When a surface Cu atom (bonded to 9 Cu, and to Cl of the adsorbate; 0.1 Å above the adsorbate-free surface's top heavy atom; one of 2 alike) beside intact adsorbed SbCl3 on bare Cu(111) surface (adsorbed at an areal density of 1.14/nm²) is calculated with PBEsol ΔSCF on r2SCAN+rVV10 geometries (remark: its lab check passed, but had no case like this; at best metastable, as a reacted form is lower), the Fermi-referenced Cu 2p3/2 XPS binding energy calibrated to a single measured peak is 932.65 eV and the binding energy offset of the copper 2p3/2 photoemission peak from the substrate's own peak is -0.16 eV.